First-principles data

F on O's site in amorphous InGaZnO4 (cooled at 270 K/ps), Fermi level at the conduction band minimum, against ½F2 and ½O2 by DD-PBE0 (remark: a learned potential made the glass; not checked against measurements; some of its traps are shallow in r2SCAN, and may ionise in a larger cell) → standard deviation over sites of the formation energy (charge -1) 0.51 eV
V_O containing one H in amorphous In_3Hf_1Zn_2O_x, EF − E_CBM = 0, vs. ½O2 and ½H2 by HSE (remark: a learned potential made the glass; not checked against measurements) → standard deviation over sites of the formation energy (charge +1) 0.27 eV